RbNpTeSe (space group R3m) by r2SCAN+rVV10 shifted to the HSE06 gap -> calculated optical absorption onset relative to Eg 0.04 eV, direct-transition absorption onset at α = 10 × 10⁴ cm⁻¹ 2.37 eV, coefficient of direct absorption for 589 nm light 6.5 per μm, ideal solar conversion efficiency of a 0.5 micron thick PV cell without phonon-assisted absorption 25.2 %